Simulation summary

crystal  space group  method  result
Am1 Cl4 Li1  I4₁/a  r2SCAN  Li-site V_zz 0.068 ×10²¹ V/m²; electric field gradient asymmetry η at the lithium nucleus 0.00; absolute value of eQV_zz/h at the lithium nucleus 0.066 MHz; highest Li NQR frequency 0.033 MHz; Cl-site V_zz -6.09 ×10²¹ V/m²; electric field gradient asymmetry η at the chlorine nucleus 0.37
molybdenum dibromide dioxide (MoO₂Br₂)  Cc  r²SCAN+rVV10  bulk modulus B_0 29 GPa
Fe1 Pd7  Fm3̄m  r2SCAN  formation energy per atom -0.07 eV atom⁻¹
SrLa2ZnO5  I4/mcm  HSE06  calculated band gap 4.79 eV
Ge2 Rh1 Ru1 Y1  I4̄m2  r2SCAN  real part of the relative permittivity at 633 nm 3.4; imaginary dielectric function ε_2(633 nm) 18
Rh12Ir3Pt  P4/mmm  r2SCAN  colour parameter L* 92; a* value -1; colour coordinate b* 3; metric chroma C*_ab 3
C4H14N2O6P2Zn2  P21/c  r²SCAN+rVV10  occupation n_2p per N atom 4.1; centre of gravity of the occupied N 2p states with respect to the top of the valence band -4.61 eV; occupation n_1s per H atom 0.7; centre of gravity of the occupied H 1s states with respect to the top of the valence band -4.44 eV; occupation n_3d per Zn atom 9.9; centre of gravity of the occupied Zn 3d states with respect to the top of the valence band -3.86 eV
Fr2SiSe4  C2/m  r²SCAN+rVV10  distance between the nearest silicon and selenium atoms 2.20 Å; distance between the nearest francium and selenium atoms 3.69 Å
Co1 O24 P6 Sn2 Ti3  P1  r²SCAN+U  second-order elastic constant C11 99.8 GPa; second-order elastic constant C12 2.4 GPa; second-order elastic constant C13 35.4 GPa; second-order elastic constant C22 101 GPa; second-order elastic constant C23 36.8 GPa; second-order elastic constant C33 123 GPa
Al6 Ga2 Zr1  C2/m  r2SCAN  occupation n_4d per Zr atom 3.4; zirconium 4d band centre (filled states only, Fermi level at zero) -2.12 eV; occupation n_4s per Ga atom 1.1; gallium 4s band centre (filled states only, Fermi level at zero) -6.16 eV; occupation n_4p per Ga atom 2.1; gallium 4p band centre (filled states only, Fermi level at zero) -3.92 eV
Ru4 Sc5 Sn1  P4/mmm  r2SCAN  colour parameter L* 75; a* value 1; colour coordinate b* 5; metric chroma C*_ab 5
Ge1 Sb2 Sr2  P2₁/c  r²SCAN+rVV10  m*_DOS (electrons) 0.87 m₀; effective density of states in the conduction band at 300 K 2.1e+19 cm⁻³; energy separation to the next conduction band 0.21 eV; hole effective mass 0.82 m₀; hole density-of-states effective mass 0.82 m₀; effective density of states in the valence band at 300 K 1.9e+19 cm⁻³